According to DFT (r2SCAN), SrIrGaO6 (space group P312) has an a of 5.146 angstrom and a unit-cell parameter c of 5.355 angstrom.
At the DFT (r2SCAN) level, BaPd2InAl (space group P4/nmm) shows an a of 4.619 angstrom, a unit-cell parameter c of 10.71 angstrom, a ρ of 7.154 g cm⁻³, a mean nearest-neighbour distance of 2.801 angstrom and a minimum distance between any two atoms of 2.563 angstrom.
According to DFT-PBEsol, substitutional manganese on the titanium site (12-fold site) in tetragonal Ti5Te4 (space group I4/m) (dopant: Mn, 10%) has an a of 10.00 angstrom, a unit-cell parameter c of 3.680 angstrom, an average bond length at the dopant site (12 nearest neighbors) of 2.866 angstrom and a lattice volume change on a per-atom basis of -0.965 %.
At the DFT (r2SCAN) level, cubic NaCaCrH6 (space group F-43m) shows an a of 7.233 angstrom.
According to hybrid DFT (HSE06), Pb substituting for Si in beta-Si3N4 (space group P63/m) (4.17% Pb) has an a of 7.652 angstrom, a unit-cell parameter c of 2.931 angstrom, an average bond length at the dopant site (4 nearest neighbors) of 2.042 angstrom and a lattice volume change on a per-atom basis of 2.538 %.
At the DFT-PBEsol level, substitutional gold on the mercury site (next to 4 Se) in monoclinic Cs2Hg3Se4 (space group C2/m) (1 of 12 replaced) shows an a of 13.82 angstrom, a b-axis length of 14.34 angstrom, a unit-cell parameter c of 6.562 angstrom, an average bond length at the dopant site (4 nearest neighbors) of 2.696 angstrom and a lattice volume change on a per-atom basis of 0.107 %.
According to DFT (r2SCAN), substitutional antimony on the tellurium site (site 2 of 7) in monoclinic MgCd3Hg3Te7 (space group Cm) (1 of 21 replaced) has an a of 8.022 angstrom, a b-axis length of 4.636 angstrom, a unit-cell parameter c of 26.50 angstrom, an average bond length at the dopant site (4 nearest neighbors) of 2.744 angstrom and a lattice volume change on a per-atom basis of -0.257 %.
According to hybrid DFT (HSE06), Nb substituting for Si in Mg2SiO4 (space group Cmc21) (1 in 6) has an a of 2.817 angstrom, a b-axis length of 9.471 angstrom, a unit-cell parameter c of 9.455 angstrom, an average bond length at the dopant site (6 nearest neighbors) of 2.029 angstrom and a lattice volume change on a per-atom basis of 4.215 %.
At the DFT (r2SCAN) level, substitutional cadmium on the gold site in cubic MgScPtAu (space group F-43m) (1 of 16 replaced) shows an a of 6.549 angstrom, an average bond length at the dopant site (8 nearest neighbors) of 2.890 angstrom and a lattice volume change on a per-atom basis of 0.305 %.
According to DFT (r2SCAN), substitutional barium on the strontium site in cubic SrAu4Sn (space group F-43m) (1 of 4 replaced) has an a of 8.060 angstrom, an average bond length at the dopant site (16 nearest neighbors) of 3.435 angstrom and a lattice volume change on a per-atom basis of 1.400 %.
At the DFT-PBEsol level, orthorhombic scandium niobate (space group Cmmm) shows an a of 6.647 angstrom, a b-axis length of 6.833 angstrom, a unit-cell parameter c of 3.110 angstrom, a ρ of 4.745 g cm⁻³, a mean nearest-neighbour distance of 1.992 angstrom and a mean Nb–neighbor distance (6 nearest neighbors) of 1.992 angstrom.
At the r2SCAN+D3(BJ) level, trigonal Ag2RhBr6 (space group P-31m) shows an a of 6.779 angstrom and a unit-cell parameter c of 6.023 angstrom.
At the r2SCAN+rVV10 level, 6R-TaS2 (space group R3m) shows an a of 3.343 angstrom and a unit-cell parameter c of 35.98 angstrom. Experimentally, it has a = 3.34 Å (6R).
At the DFT (r2SCAN) level, substitutional rhenium on the tungsten site in rhombohedral Ba3W2O9 (space group R-3c) (1 of 4 replaced) shows an a of 10.16 angstrom, a unit-cell parameter c of 13.92 angstrom, an average bond length at the dopant site (3 nearest neighbors) of 1.814 angstrom and a lattice volume change on a per-atom basis of -0.459 %.
At the DFT-PBEsol level, substitutional cadmium on the vanadium site in monoclinic calcium metavanadate (space group C2/m) (1 of 6 replaced) shows an a of 10.99 angstrom, a b-axis length of 3.656 angstrom, a unit-cell parameter c of 7.087 angstrom, an average bond length at the dopant site (5 nearest neighbors) of 2.159 angstrom and a lattice volume change on a per-atom basis of 3.490 %.
At the DFT-PBEsol level, FePd4Ni3 (space group C2/m) shows an a of 8.116 angstrom, a b-axis length of 3.769 angstrom and a unit-cell parameter c of 7.532 angstrom.
According to DFT (r2SCAN), In substituting for Mo in MoAl5 (space group P6322) (1 in 8) has an a of 4.889 angstrom, a unit-cell parameter c of 8.943 angstrom, an average bond length at the dopant site (12 nearest neighbors) of 2.901 angstrom and a lattice volume change on a per-atom basis of 1.948 %.
At the DFT (r2SCAN) level, Hf2ZnSi (space group P-1) shows an a of 3.713 angstrom, a b-axis length of 5.325 angstrom and a unit-cell parameter c of 7.588 angstrom.
According to DFT (r2SCAN), rhombohedral La4Zn2In (space group R-3m) has an a of 5.313 angstrom, a unit-cell parameter c of 25.64 angstrom, a ρ of 6.369 g cm⁻³, a mean nearest-neighbour distance of 3.168 angstrom and a minimum distance between any two atoms of 3.136 angstrom.
At the DFT (r2SCAN) level, Ge substituting for Mo in BaMoO4 (space group C2/c) (1 in 4) shows an a of 7.964 angstrom, a b-axis length of 12.72 angstrom, a unit-cell parameter c of 5.652 angstrom, an average bond length at the dopant site (4 nearest neighbors) of 1.762 angstrom and a lattice volume change on a per-atom basis of -0.139 %.
At the DFT (r2SCAN) level, substitutional thallium on the aluminum site in orthorhombic AuAl (space group Pnma) (dopant: Tl, 12.5%) shows an a of 6.433 angstrom, a b-axis length of 3.514 angstrom, a unit-cell parameter c of 6.348 angstrom, an average bond length at the dopant site (8 nearest neighbors) of 2.939 angstrom and a lattice volume change on a per-atom basis of 3.901 %.
According to hybrid DFT (HSE06), CsRbY2Se4 (space group P-6m2) has an a of 4.231 angstrom, a unit-cell parameter c of 16.29 angstrom, a ρ of 4.681 g cm⁻³, a mean nearest-neighbour distance of 3.048 angstrom and a minimum distance between any two atoms of 2.894 angstrom.
At the hybrid DFT (HSE06) level, Y substituting for Ba (10-fold site) in Ba4OBr6 (space group P63mc) (1 in 16) shows an a of 10.43 angstrom, a unit-cell parameter c of 7.861 angstrom, an average nearest-neighbor distance at the doped site of 2.034 angstrom and a lattice volume change on a per-atom basis of -1.039 %.
At the DFT-PBEsol level, substitutional cobalt on the iron site in orthorhombic CsFeF4 (space group Pbcm) (dopant: Co, 12.5%) (remark: not the ground state) shows an a of 6.427 angstrom, a b-axis length of 7.801 angstrom, a unit-cell parameter c of 7.881 angstrom, an average bond length at the dopant site (6 nearest neighbors) of 1.946 angstrom and a lattice volume change on a per-atom basis of -0.435 %.